compound; space group; functional; mean electron effective mass [electron masses]
trigonal InAlBP3; P3m1, #156; HSE06; 0.23
tetragonal Ba3BeN2O; P4/mmm, #123; PBEsol; 0.49
W3MoSO7; Pm; HSE06+D3(BJ); 0.49
rhombohedral CaZn3O4; R3m, #160; PBEsol; 0.21
tetragonal Hg2Zn3S4Se; I-4m2, #119; PBEsol; 0.06
rhombohedral Ga2Al5N7; R3m, #160; PBEsol; 0.40
rhombohedral CsNbO3; R3m, #160; r2SCAN; 1.66
hexagonal AuRhO2; P63/mmc, #194; PBEsol; 0.54